Simulation summary

[r2SCAN] a-InGaZnO (In:Ga:Zn = 4:1:1), O atom (bonded to 1 In, 2 Ga and 1 Zn; 2.67 Å from the defect) at an O vacancy holding two H (charge 0; as two H on metals; the missing O was bonded to 3 In and 1 Zn; nearest metals In at 2.1 Å, In at 2.1 Å, In at 2.1 Å, In at 3.3 Å and In at 3.8 Å) (remark: such values missed their lab check; a learned potential made the glass; includes a lasting rearrangement of the glass): ¹⁷O quadrupole coupling C_Q (eQV_zz/h) = 2.96 MHz, quadrupole asymmetry parameter η = 0.38
[r2SCAN+rVV10] gaseous trimethylarsine (AsMe3), As atom (bonded to 3 C), molecule in vacuo: length of the As–C bond = 1.97 Å
[r2SCAN] hexagonal Ru (P6₃/mmc, #194), freestanding 2.99 nm thick membrane with (0001) surface orientation, made, decomposed using atomic-sphere projections, conduction along [112̄0] at 300 K, film of 14 atomic planes: proportion of the total ballistic conductance G_bal in atomic plane 1, counting from the top = 9.3 %, proportion of the total ballistic conductance G_bal in atomic plane 2, counting from the top = 6.2 %, proportion of the total ballistic conductance G_bal in atomic plane 3, counting from the top = 6.8 %, proportion of the total ballistic conductance G_bal in atomic plane 4, counting from the top = 6.7 %, proportion of the total ballistic conductance G_bal in atomic plane 5, counting from the top = 7.1 %, proportion of the total ballistic conductance G_bal in atomic plane 6, counting from the top = 6.7 %
[r2SCAN] a-InGaZnO (In:Ga:Zn = 1:3:2), O atom (bonded to 2 Ga and 1 Zn; 3.28 Å from the defect) at an O vacancy (charge +2; the missing O was bonded to 2 In and 2 Zn; nearest metals In at 2.0 Å, In at 2.2 Å, Zn at 2.7 Å, Zn at 3.2 Å and Zn at 3.7 Å) (remark: not checked against measurements; a learned potential made the glass; without the cell's charged background, about 0.2 eV higher per unit of positive charge; with the core hole its sign may differ): initial-state O 1s binding energy relative to the average for oxygen in the defect-free film = 0.31 eV, O 1s binding energy shift in the initial-state approximation, relative to the same atom without the defect = 0.38 eV
[PBEsol + Boltzmann transport with a constant relaxation time] HfPdGa (P-62c), r2SCAN structure (remark: the same calculation in r2SCAN missed its lab check on Hall coefficients for a constant mean free path; so anisotropic that a polycrystal's value can lie far from the mean): initial slope dρ_H/dB of the ordinary Hall resistivity for B ∥ a at 295 K (negative if electron-like) = -13.6 ×10⁻¹⁰ m³/C, ordinary Hall coefficient R0 in the low-field limit (T = 295 K, H ∥ c, negative for electrons) = -7.72 ×10⁻¹⁰ m³/C, direction-averaged ordinary low-field Hall coefficient RH at 295 K (negative for electrons) = -11.7 ×10⁻¹⁰ m³/C
[r2SCAN-D4//ωB97X-D3(BJ)] gas-phase reaction Ru(C2H5)Cp(CO)2 + Si(NH2)4 → Ru(NHSi(NH2)3)Cp(CO)2 + C2H6, second reactant: a molecular model of an amino group; surface modeled: silicon nitride (remark: not checked against measurements): 298 K reaction enthalpy = 18.3 kJ mol⁻¹
[HSE06] orthorhombic La₂Al₃Ge₄ (Cmce, #64), relaxed using the r2SCAN functional, a the shortest axis and b the longest: (ρ₀λ)_a, constant mean free path = 18.1 ×10⁻¹⁶ Ω m², ρ₀λ product along b (constant mean free path approximation) = 53.4 ×10⁻¹⁶ Ω m², resistivity–mean free path product for transport along c, constant-λ approximation = 32.7 ×10⁻¹⁶ Ω m², ρ×λ figure of merit (constant mean free path, from the isotropic average of the conductivity tensor) = 28.7 ×10⁻¹⁶ Ω m²
[LDA] polar orthorhombic Hf₀.₅Zr₀.₅O₂ (space group 29) with cation-site Ca at 3.12% and compensating O vacancies on 1.56% of the O sublattice, (111) epitaxial film, +3% biaxial strain, alloy modeled by one Zr₁₆Hf₁₅CaO₆₃ SQS (remark: not checked against measurements): unit-cell parameter a = 5.253 Å, b = 5.068 Å, c lattice parameter = 5.077 Å
[rev-vdW-DF2//r2SCAN+rVV10] clean Mo(110), reaction EtOH → OEt* + H* (by O-H scission; EtOH = ethanol), cell footprint 1.12 nm² (remark: not checked against measurements): ΔE, separated reactants → adsorbed products = -2.48 eV
[HSE06 on r2SCAN geometries] a-InGaZnO (In:Ga:Zn = 2:1:1), H atom (neighbours In at 1.83 Å (which has 4 O), In at 2.09 Å (5 O); nearest O at 2.90 and 2.97 Å) at an O vacancy holding one H (charge +1; as H on metal; the missing O was bonded to 2 In and 1 Ga; nearest metals In at 2.1 Å, In at 2.1 Å, Ga at 2.8 Å, Zn at 3.7 Å and Ga at 3.9 Å) (remark: such values missed their lab check, which had only other elements; a learned potential made the glass; includes a lasting rearrangement of the glass): C_Q (e²qQ/h) of ²H = 0.055 MHz, quadrupole asymmetry parameter η = 0.21
[B3LYP-D4/C-PCM] the first intermediate in the aqueous cleavage of the Si-N bond of Si(NH2)3-N(SiH3)2 (a cluster model of silicon nitride) by HF2⁻ with NH4⁺, 3 further explicit waters, etchant at 1 mol/L, its parts already together, associative path; at this point: adduct: silicon–nitrogen separation along the bond to the leaving group = 1.766 Å, new-bond length d(Si–F) = 1.728 Å, ∠(new bond, bond to LG) = 92 °
[r2SCAN+rVV10] monoclinic (P21/c) HfO2 with Y on 12.5% of the cation sites and Nb on 12.5% of the cation sites, stress-free, one quasi-random Hf24Y4Nb4O64 cell (remark: not checked against measurements): energy referenced to the polar Pca21 structure = -23.1 meV per formula unit